{"compound": "Zr3Ti3Ge2P", "space_group": "P-62m", "method": "r²SCAN+SOC", "density of electronic states g(E) within roughly 0.4 eV on either side of the Fermi level [states/eV per atom]": 0.429}
{"compound": "cubic ordered In0.125Ga0.75Al0.125N", "space_group": "F-43m", "system": "neutral V_N (next to 3 Ga and 1 In), 32-atom supercell, elemental reference states", "method": "DFT-HSE06", "remark": "doubtful: it includes the strain energy of another functional's geometry", "formation enthalpy [eV]": 2.86}
{"compound": "hexagonal SnCuBa", "space_group": "P63/mmc", "system": "Au_Cu, 1/8 substitution", "method": "DFT-HSE06", "substitution energy [eV]": -0.85}
{"compound": "wurtzite-stannite CdCu2SiS4", "system": "Ge_Cd, 1/4 substitution", "method": "DFT-HSE06", "remark": "doubtful: it includes the strain energy of another functional's geometry", "substitution energy [eV]": 1.81}
{"compound": "Ti4Nb2CN5", "space_group": "C2/m", "system": "(100) surface, 4.5 Å film", "method": "DFT-r2SCAN", "mean NN distance [angstrom]": 2.077, "slab thickness d between the centres of the outermost atoms [angstrom]": 3.007, "smallest interatomic separation [angstrom]": 2.010}
{"compound": "monoclinic Cu2Ni7La3", "space_group": "C2/m", "method": "r²SCAN+rVV10", "average volume per atom [Å3/atom]": 15.1}
{"compound": "cubic Ti3MgC", "space_group": "Pm-3m", "system": "Ag_Mg, 1/7 substitution", "method": "DFT-PBEsol", "substitution energy [eV]": -0.31}
{"compound": "Pb4Sn2S3Se3", "space_group": "Pmm2", "system": "Ga substituting for Sn (next to 4 S and 2 Se), 1 in 4", "method": "BEEF-vdW", "calculated HOMO-LUMO energy gap ΔE_HL [eV]": 0.000}